Simulation summary

With r2SCAN, we obtain for BaMgAg$_2$ in R-3m a plasma frequency of 4.86 eV, a r.m.s. Fermi speed of 6.96 ×10⁵ m/s, a ρ$_0$ × λ of 15.9 ×10⁻¹⁶ Ω m², a minimum plasma frequency of 3.41 eV, a maximum plasma frequency of 5.45 eV and a ρ$_{0λ}$ along the best axis of 13.4 ×10⁻¹⁶ Ω m².
With r2SCAN, we obtain for MoFe$_4$Al$_3$ in P4/mmm an elastic stiffness constant C$_{11}$ of 272 GPa, an elastic stiffness constant C$_{12}$ of 19.0 GPa, an elastic stiffness constant C$_{13}$ of 101 GPa, an elastic stiffness constant C$_{33}$ of 248 GPa, an elastic stiffness constant C$_{44}$ of 112 GPa and an elastic stiffness constant C$_{66}$ of 29.7 GPa.
With r2SCAN+rVV10, we obtain for Sr$_3$InAs$_3$ in Pnma a Pugh's ratio B/G of 1.61, a longitudinal speed of sound of 3.98 km s⁻¹, a sound velocity v$_T$ (shear mode) of 2.32 km s⁻¹, an average sound velocity of 2.57 km s⁻¹, a T$_D$ of 248 K and a κ$_L$,min of 0.51 W/m·K.
Calculations on LiCeOS in P4/nmm with r2SCAN yield a theoretical band-gap energy of 0.60 eV.
With r2SCAN with spin–orbit coupling, we obtain for pyrochlore-type lanthanum zirconate a valence-band split-off energy of 0.076 eV, a spin splitting ΔE$_{VB}$ of 0.00 meV, a coefficient α of the SOC-induced valence-band spin splitting of 0.00 eV Å, a spin-splitting energy ΔE (CB) of 0.00 meV and a CB spin-splitting coefficient α of 0.00 eV Å.
Calculations on CaCo$_2$Mn$_4$O$_{12}$ in P1 with r2SCAN+U+rVV10 yield an elastic stiffness constant C$_{11}$ of 340 GPa, an elastic stiffness constant C$_{12}$ of 82.3 GPa, an elastic stiffness constant C$_{13}$ of 28.0 GPa, an elastic stiffness constant C$_{22}$ of 339 GPa, an elastic stiffness constant C$_{23}$ of 28.6 GPa and an elastic stiffness constant C$_{33}$ of 82.1 GPa.
Calculations on Er2Zn17 in R-3m with r2SCAN yield a bandwidth of hyperbolic dispersion of 0.00 eV and an interband ε$_2$ averaged over 800–2500 nm of 50.
Calculations on Mg6AgSn5 in Cmmm with r2SCAN yield a bandwidth of hyperbolic dispersion of 0.00 eV and an interband ε$_2$ averaged over 800–2500 nm of 73.
With r2SCAN+rVV10, we obtain for the 155Gd Mössbauer parameters of Gd$_5$CuBi$_3$ in P6$_3$/mcm an average Mössbauer isomer shift (IS) referenced to a source in a matrix of SmPd$_3$ of 0.49 mm/s.
Calculations on Zr6As2O in C2/m with r2SCAN yield an imaginary part of the dielectric constant due to interband transitions at 0.5 eV of 64, an imaginary part of the dielectric constant due to interband transitions at 0.75 eV of 39, an imaginary part of the dielectric constant due to interband transitions at 1 eV of 29, an imaginary part of the dielectric constant due to interband transitions at 1.25 eV of 27, an imaginary part of the dielectric constant due to interband transitions at 1.5 eV of 23 and an imaginary part of the dielectric constant due to interband transitions at 2 eV of 22.
With r2SCAN+rVV10, we obtain for Ba$_8$Rh$_3$Pd in R-3m a Ba–Rh nearest-neighbor distance of 3.03 Å and a Ba–Pd nearest-neighbor distance of 3.13 Å.
Calculations on C4H4BrKN2O3 in P21/c with HSE06 yield a theoretical smallest direct band-gap energy E$_g$,dir of 4.50 eV and a theoretical electronic band gap E$_g$ with SOC included of 4.40 eV.
With r2SCAN+rVV10, we obtain for Ba$_2$Cu$_2$Se$_2$S in C2/m an E_above_hull of 59 meV atom⁻¹, a cohesion energy of 4.45 eV per atom and a density ρ of 5.85 g/cm3.
With r2SCAN with spin–orbit coupling, we obtain for sodium scandium tetrafluoride (NaScF$_4$) in P3$_1$ a bandgap (r2SCAN, SOC included) of 6.99 eV.
With r2SCAN+rVV10, we obtain for U$_3$ScSb$_5$ in P6$_3$/mcm an unscreened Drude plasma energy of 2.60 eV, a minimum unscreened ħω_p over polarizations of 1.58 eV, a lowest plasmon excitation energy of 15.97 eV, a solar absorptance at zero transmittance of 48 %, a daylight transmission at 10 nm thickness of 21 % and a bandwidth of hyperbolic dispersion of 0.00 eV.
With r2SCAN, we obtain for Ta2CoP in P21/m an average on-site plus induced spin moment μ$_s$ per Co of 0.45 Bohr magnetons.